First-principles data

Compound  Symmetry  Case  Method  Remark  Result
ZrHf₂N₂  R3̄m, #166  +2.4% biaxial strain in the (10-10) plane, other dimensions held  GGA-PBEsol  -  calculated band-gap energy 0.00 eV
Ni₈CoFe₂Mn  Pmmm, #47  -  DFT-LDA  -  crystal density 9.350 g/cc; mean NN distance 2.425 Å; lattice parameter a 3.437 Å; b-axis length 3.480 Å; unit cell dimension c 10.32 Å; average Co-site bond length (12 nearest neighbors) 2.432 Å
Sn₂Cd₂Se₃S  I4/mmm, #139  at 1 GPa  PW91  -  electronic DOS in a window of about ±0.2 eV centered on the Fermi energy 0.190 states/eV per atom
MgCd2ZnTe4  I-4  +0.5% biaxial strain in the (001) plane  PET-OMat-S (machine-learned potential)  -  average volume per atom 34.2 Å^3/atom
IrMnO4  Cmmm  -  GGA-PBEsol  not the ground state  crystal density 8.709 g/cc; mean NN distance 1.900 Å; lattice parameter a 6.260 Å; b-axis length 6.281 Å; unit cell dimension c 3.018 Å; average Ir-site bond length (6 nearest neighbors) 1.963 Å
Ni₃Cu₉La₂As₇  P6̄, #174  -  GGA-PBE  -  lattice parameter a 9.785 Å; unit cell dimension c 4.038 Å
Mn₄Pb₄PAs₃  Pmm2, #25  -  GGA-PBEsol  -  electronic DOS in a window of about ±0.4 eV centered on the Fermi energy 0.697 states/eV per atom; largest atomic spin magnetic moment 2.567 μ_B
cubic double perovskite OsCaBa₂O₆  -  -  GGA-PBE  -  electronic DOS in a window of about ±0.2 eV centered on the Fermi energy 0.479 states/eV per atom; spin polarization around the Fermi energy 84.68 %; largest atomic spin magnetic moment 1.277 μ_B
MnCrPGe  Cm, #8  -  GGA-PBEsol  doubtful  electronic DOS in a window of about ±0.4 eV centered on the Fermi energy 0.745 states/eV per atom; largest atomic spin magnetic moment 1.532 μ_B
In₂Au₃Sb  C2/m, #12  -  GGA-PBE  -  average Sb-site bond length (8 nearest neighbors) 2.995 Å
PtWHf₂Si₄  Pm, #6  on the lattice of Ti2WPtSi4  GGA-PBE  -  mean NN distance 2.465 Å; mean distance between the Hf site and its first-shell neighbors 2.781 Å
NbTaNa₂O₆  R3, #146  +1.5% biaxial strain in the (0001) plane  GGA-PBE  -  lattice parameter a 5.627 Å; unit cell dimension c 13.71 Å; crystal density 5.511 g/cc; mean NN distance 2.040 Å; shortest bond length from Ta to its first coordination sphere 1.920 Å; first-shell Ta bond distance (max.) 2.107 Å
RuAlBi₂O₆  R3, #146  -  GGA-PBEsol  doubtful: it includes the strain energy of another functional's geometry  formation energy -1.51 eV atom⁻¹
AlPtRhFe  Pmmm, #47  -  GGA-PBEsol  -  electronic DOS in a window of about ±0.2 eV centered on the Fermi energy 0.821 states/eV per atom; Fermi velocity averaged over the Fermi surface 2.834 10⁵ m/s; spin polarization around the Fermi energy -69.62 %; largest atomic spin magnetic moment 2.989 μ_B
high-temperature tetragonal NbPO₅  -  -1% biaxial strain in the (001) plane  PET-OMat-S (machine-learned potential)  -  strain-induced change in total energy 2.223 meV per atom; avg. in-plane stress (+ = tension) -2.805 GPa
MoV₂O₆  P4₂/mnm, #136  -  r2SCAN meta-GGA  doubtful: it includes the strain energy of another functional's geometry  formation energy -2.43 eV atom⁻¹